rev-vdW-DF2 gives potassium auride (space group Pm-3m, no. 221) an enthalpy of formation of -0.30 eV atom⁻¹.
r²SCAN gives Mg2Ir2Si (space group C2/c, no. 15) (nonmagnetic calculation) an enthalpy of formation of -0.63 eV atom⁻¹.
GGA-PBE gives BaBeNH (space group Pmc2_1, no. 26) an enthalpy of formation of -0.67 eV atom⁻¹.
GGA-PBE predicts that BaVTe3 (space group P6_3/mmc, no. 194) has an enthalpy of formation of -0.82 eV atom⁻¹.